Simulation summary

When a neutral Zn vacancy (site 1 of 3) in HgZn5Te6 [R3] (24-atom cell, from the pure elements) is calculated with MACE-MPA-0 (machine-learned potential), the defect formation energy is 1.99 eV.
We ran r2SCAN+rVV10 on a neutral Hf vacancy in Bi2Ni2HfMg [#43] (24-atom cell, from the pure elements) and found that its defect formation energy is 2.48 eV.